Simulation summary

1. InGaZnO₄ (amorphous, quench rate = 270 K/ps), O atom (bonded to 1 In, 1 Ga and 1 Zn at 1.83 to 2.08 Å), defect-free quenched configuration #1: LAK on r2SCAN geometries (remark: such values missed their lab check; a learned potential made the glass) ¹⁷O C_Q 4.38 MHz